Calculated properties

| Compound | Functional | Remark | Segregation energy from the same defect in bulk RuAl (negative if bound) [eV] |
|---|---|---|---|
| diffusion of the pair of substitutional S and a vacancy on Ru sites along the Σ3 (111)[1-10] symmetric tilt grain boundary in CsCl-type RuAl | GGA-PBEsol | not checked against measurements; the defect's lowest form includes an antisite, and might come apart | -1.38 |